Computed values

| Formula | Symmetry | Method | ΔHf [eV atom⁻¹] |
|---|---|---|---|
| BaZnCO3F2 | P6_3/m | r2SCAN | -2.57 |
| CaScMoO4 | Imma | r2SCAN+U | -3.06 |
| Ge3As2Te6 | R-3m | r2SCAN+D4 | 0.00 |
| Be4YNaN4 | I4/mcm | r2SCAN | -1.20 |